DFT results

Compound	Space group	Method	Result
ThCr2Si2-type SrRh$_{2}$As$_{2}$	-	r2SCAN	shear modulus of elasticity 32 GPa; E 84 GPa
triclinic K$_{9}$HC$_{13}$O(OH)$_{8}$	P$\bar{1}$	r2SCAN	V/N 13.0 Å^3/atom
monoclinic Hf$_{8}$GeSi$_{7}$	Pm	r2SCAN	shear modulus of elasticity 99 GPa; E 245 GPa
hexagonal TiSi$_{2}$O$_{6}$	P6/mcc	HSE06	theoretical lowest direct bandgap 5.90 eV; ρ 2.32 g/cm3
tetragonal Fe$_{2}$GaB$_{2}$	I4$_{1}$/amd	r2SCAN	noncollinear stabilization energy relative to the most stable collinear configuration 0.0 meV per magnetic atom; non-collinear energy gain ΔE at fixed cell and atomic positions 0.0 meV per magnetic atom; energy gain of noncoplanar order over the lowest coplanar or collinear state 0.0 meV per magnetic atom; energy gain of the lowest magnetic state found (collinear or noncollinear) over the trial's own order 0.0 meV per magnetic atom; resultant moment per magnetic site with spin orientations relaxed 1.50 Bohr magnetons; magnetization allowing for noncollinear spins 0.77 T
triclinic Ni$_{16}$Pt$_{16}$Ge$_{6}$Si$_{24}$BAs	P1	r2SCAN	ρ 9.92 g/cm3; DOS(E$_{F}$) 0.32 per eV per atom
monoclinic AcTaO$_{4}$	P2$_{1}$/c	r2SCAN	ρ 8.18 g/cm3; signed distance to the hull of all other phases (positive above) 99 meV per atom; cohesive energy (E$_{coh}$) 7.24 eV per atom
monoclinic Cd$_{3}$Se$_{2}$S	Cc	HSE06	theoretical band gap 1.69 eV